First-principles data

We ran Boltzmann equation in the hybrid HSE06 on BaMo2O12P2 (space group P2_1/c, no. 14) (temperature: 300) and found that its direction-averaged lattice thermal conductivity κ_lat at 300 K from the HSE06 phonon BTE is 2.03 W/mK, its HSE06-BTE phonon thermal conductivity at 300 K, minimised over all directions is 1.50 W/mK, its lattice thermal conductivity anisotropy ratio κ_max/κ_min at 300 K (BTE, HSE06) is 2.04, its mean relative phonon linewidth at 300 K (BTE, HSE06) is 2.06 % and its proportion of lattice thermal conductivity due to interband phonon tunnelling at 300 K (Boltzmann transport, HSE06) is 15.88 %. When InMg2SbN4 (space group Pmn2_1, no. 31) is calculated with HSE06, the calculated band gap is 2.24 eV. When Rh3Sr4C5 (space group C2/m, no. 12) (wavelength: 555, thickness: 200) is calculated with PBEsol, the minimum plasma frequency over polarization directions is 0.40 eV, the ratio of the two largest principal plasma energies (smaller/larger) is 0.57, the R at 555 nm is 37 %, the plasmonic quality factor −ε_1/ε_2 at 555 nm is 0.00, the L* is 68.2 and the redness (a*) is 1. When CdPb2TeO6 (space group C2/c, no. 15) is calculated with r2SCAN, the ε_∞ (r2SCAN) is 5.22. When monoclinic Ga2Se3 is calculated with a fit to the RPA's screening (on r²SCAN's bands), the screening parameter is 1.20 Å⁻¹. We ran HSE06 on SrNd4Si3O13 (space group P63) (remark: 4f levels left out) and found that its calculated band gap is 6.37 eV. We ran r2SCAN on Ta2ZrC2 (space group R-3m, no. 166) and found that its volume per atom is 13.5 Å³/atom. We ran r2SCAN on Fe5P4O16 (space group P-1, no. 2) and found that its modulus of rigidity (G) is 44 GPa and its Young's modulus is 113 GPa. When AlAg2BSe4 (space group I-4, no. 82) is calculated with HSE06, the calculated direct gap E_g^dir is 2.46 eV. When AlZr6O(21-31) surface (space group R-3, no. 148) is calculated with r2SCAN, the work function Φ is 4.09 eV. When GeSi7 (space group P-43m, no. 215) is calculated with Boltzmann equation in r²SCAN, the relative coherence contribution to the lattice thermal conductivity at 300 K (BTE, r2SCAN) is 0.37 %, the anisotropy factor κ_lat(max)/κ_lat(min) at T = 300 K from the BTE with the r2SCAN meta-GGA is 1.00, the lowest directional κ_L at 300 K (r2SCAN, phonon BTE) is 68.61 W/mK, the mean relative spectral width of the phonon modes at 300 K from Boltzmann transport theory at the r²SCAN level is 0.30 % and the Tr(κ_L)/3 (r2SCAN, T = 300 K) is 68.6 W/mK. When SnMgCu2Te4 (space group I-42m, no. 121) is calculated with r²SCAN+rVV10, the E_f is -0.36 eV atom⁻¹. When Hf3ScN4 (space group Pm-3m, no. 221) is calculated with r2SCAN, the calculated density is 11.49 g/cm3, the signed distance to the hull of all other phases (positive above) is 7 meV per atom, the cohesive energy (E_coh) is 7.29 eV atom⁻¹ and the D(E_F) is 0.26 per eV per atom. We ran r2SCAN on Sc3BO6 (space group Cmc2_1, no. 36) and found that its bulk modulus B is 175 GPa. When PdSr2O3 (space group C2/c, no. 15) is calculated with r2SCAN, the modulus of rigidity (G) is 49 GPa and the Young's modulus is 128 GPa. When La5AsTe4 (space group I4/mmm, no. 139) is calculated with r2SCAN, the calculated density is 6.37 g/cm3, the signed distance to the hull of all other phases (positive above) is 23 meV per atom, the cohesive energy (E_coh) is 5.00 eV atom⁻¹ and the D(E_F) is 0.58 per eV per atom. When TaScN2 (space group R-3m, no. 166) is calculated with r2SCAN, the E_f is -1.72 eV atom⁻¹. When stannite Cu2CdSiTe4 (space group I-42m) is calculated with HSE06, the calculated band gap is 1.32 eV. We ran r²SCAN+rVV10 on monoclinic ScBiO3 and found that its highest principal lattice thermal conductivity (LTC) at 300 K from an r2SCAN phonon BTE calculation is 2.69 W/mK. When hexagonal Li2O2 (space group P63/mmc) (gap: HSE06, wavelength: 589, thickness: 500) is calculated with r²SCAN with independent particles and HSE06's gap, where absorption reaches 1 per μm, the optical absorption edge taken at α = 1 μm⁻¹ is 4.71 eV. When KTaO8P2 (space group P2_1/c, no. 14) is calculated with an optimally tuned hybrid (PBE-based), the tuned fraction of short-range exact exchange is 29.0 % and the Wannier spread Ω of the orbital used for tuning is 1.10 Å². When BaLaMgRuO6 (space group I-4) (gap: G0W0, wavelength: 365, period: 100, width: 30, height: 150) is calculated with r²SCAN with the gap of VASP's G0W0@r²SCAN, with independent particles, the real part of the film's complex refractive index at 365 nm is 2.68 and the 365 nm k value of the film is 0.25. We ran r2SCAN on Nb5ZrC6 (space group C2/m, no. 12) and found that its modulus of rigidity (G) is 207 GPa and its Young's modulus is 504 GPa. We ran r2SCAN on ScGdO3 (space group Pnma, no. 62) and found that its net spin moment is 0.00 Bohr magnetons per atom.